First-principles data

At the DFT (LDA) level, MgTaCu2 (space group P4/mmm) shows an enthalpy of formation of 0.04 eV per atom. At the WC level, Mg3Hg5S5Te3 (space group P3m1) (remark: doubtful: it includes the strain energy of another functional's geometry) shows an enthalpy of formation of -0.53 eV per atom. According to DFT-PBEsol, SrNbNiAs2 (space group I-4m2) has an enthalpy of formation of -0.69 eV per atom. According to DFT-r2SCAN, IrCu3 (space group Pmm2) has an enthalpy of formation of 0.10 eV per atom. According to DFT-r2SCAN, LaZnGe2Si (space group I4mm) has an enthalpy of formation of -0.37 eV per atom. According to DFT (LDA), KInAg2F4 (space group Pm) has an enthalpy of formation of -1.77 eV per atom. According to DFT (LDA), AgAl3P2Se2 (space group P-4m2) has an enthalpy of formation of -0.57 eV per atom. At the DFT-PBEsol level, CaCu2GaAl (space group I-4m2) shows an enthalpy of formation of -0.28 eV per atom.